Computed values

1. Ga₃AlP₄ (No. 215), Ba dopant on an Al site, ordered phase of the alloy: HSE distance from the Ba atom to its nearest neighbour, P (charge +1) 2.82 Å, displacement of the Ba atom from the lattice site (charge +1) 0.87 Å, distance from the Ba atom to its nearest neighbour, P (charge 0) 2.82 Å, displacement of the Ba atom from the lattice site (charge 0) 0.80 Å, distance from the Ba atom to its nearest neighbour, P (charge -1) 2.87 Å, displacement of the Ba atom from the lattice site (charge -1) 0.61 Å